Within optB86b-vdW, a 6-layer MoS<sub>2</sub> stack with stacking sequence AbA CaC BcB CaC AbA BcB from bottom to top (stacking written from the bottom layer up, anion sites capitalized) (remark: not checked against measurements) is found to have an avg. ESP at layer 2 atoms minus avg. ESP at layer 1 atoms (bottom-up numbering) of 66.5 mV, an avg. ESP at layer 3 atoms minus avg. ESP at layer 2 atoms (bottom-up numbering) of 58.4 mV, an avg. ESP at layer 4 atoms minus avg. ESP at layer 3 atoms (bottom-up numbering) of -58.4 mV, an avg. ESP at layer 5 atoms minus avg. ESP at layer 4 atoms (bottom-up numbering) of -59.5 mV and an avg. ESP at layer 6 atoms minus avg. ESP at layer 5 atoms (bottom-up numbering) of -66.5 mV.